Calculated properties

one In atom filling a single Ti vacancy 5.1 Å beneath the Si/Ti-terminated (210) facet of TiSi, cell axes ordered b < c < a / RPBE on rescaled rev-vdW-DF2 geometries (remark: the same calculation in rev-vdW-DF2 missed its lab check on pure metals) / energy change on replacing one titanium atom with indium drawn from gaseous InH$_3$ less 3/2 H$_2$, the removed atom going to solid titanium: 2.31 eV
Nb atom occupying an Ta site in amorphous Ni$_{50}$Ta$_{50}$, sample mean, one value per site / PBEsol on r²SCAN geometries (remark: not checked against measurements; a learned potential made the glass; only 2 sites gave a value) / substitution energy with bulk Nb and bulk Ta as reference states: 0.03 eV
substitutional Ir at the Mo site 1.2 Å below the Si-terminated (10-11) surface of hexagonal MoSi$_2$ / RPBE on rescaled rev-vdW-DF2 geometries (remark: the same calculation in rev-vdW-DF2 missed its lab check on pure metals) / Ir-for-Mo substitution energy vs. solid iridium and molybdenum: -0.32 eV / impurity segregation energy, E(this site) − E(same site type 4.6 Å deep): -0.90 eV
Pt on Ni's site in amorphous Ni60Nb40, mean over sites / PBEsol on r²SCAN geometries (remark: not checked against measurements; a learned potential made the glass; only 2 sites gave a value) / substitution energy with bulk Pt and bulk Ni as reference states: -0.45 eV
one Mo atom filling a single Si vacancy 1.6 Å beneath the Ni/Si-terminated (010) facet of NiSi, b < a < c setting / r²SCAN+rVV10 on rescaled rev-vdW-DF2 geometries (remark: the same calculation in rev-vdW-DF2 missed its lab check on pure metals; a host atom moved far off its site; metastable, as a structure with a displaced host atom lies lower) / Mo-for-Si substitution energy vs. solid molybdenum and silicon: 1.78 eV / impurity segregation energy, E(this site) − E(same site type 5.0 Å deep): -1.29 eV
B on Ta's site in amorphous Ni50Ta50, mean over sites / DFT-r2SCAN (remark: not checked against measurements; a learned potential made the glass; only 2 sites gave a value) / substitution energy with bulk B and bulk Ta as reference states: 0.13 eV
Sc in place of one Mo atom 2.4 Å below the Si-terminated Mo3Si(110) surface / r²SCAN+rVV10 on rescaled rev-vdW-DF2 geometries (remark: the same calculation in rev-vdW-DF2 missed its lab check on pure metals) / Sc-for-Mo substitution energy vs. solid scandium and molybdenum: 0.33 eV / impurity segregation energy, E(this site) − E(same site type 4.1 Å deep): 0.32 eV
one Hf atom filling a single Ru vacancy 4.2 Å beneath the Al/Ru-terminated (110) facet of RuAl / RPBE on rescaled rev-vdW-DF2 geometries (remark: the same calculation in rev-vdW-DF2 missed its lab check on pure metals) / Hf-for-Ru substitution energy vs. solid hafnium and ruthenium: 0.22 eV
one Pd atom filling a single Rh vacancy 4.3 Å beneath the Al/Rh-terminated (110) facet of RhAl / RPBE on rescaled rev-vdW-DF2 geometries (remark: the same calculation in rev-vdW-DF2 missed its lab check on pure metals) / Pd-for-Rh substitution energy vs. solid palladium and rhodium: 0.58 eV
K atom occupying an Ti site in amorphous Ti$_{38}$B$_{25}$N$_{37}$, sample mean, one value per site / DFT-r2SCAN (remark: not checked against measurements; a learned potential made the glass) / substitution energy with bulk K and bulk Ti as reference states: 4.10 eV
Y atom occupying an Mo site in amorphous Mo$_2$C, sample mean, one value per site / RPBE on r²SCAN geometries (remark: not checked against measurements; a learned potential made the glass) / substitution energy with bulk Y and bulk Mo as reference states: 0.94 eV
Rh_Si defect in the topmost plane of the Si-terminated (011) surface of PtSi, lattice parameters b < a < c, Rh moves off the lattice site on relaxation / RPBE on rescaled rev-vdW-DF2 geometries (remark: the same calculation in rev-vdW-DF2 missed its lab check on pure metals) / Rh-for-Si substitution energy vs. solid rhodium and silicon: 1.05 eV / impurity segregation energy, E(this site) − E(same site type 5.1 Å deep): -0.47 eV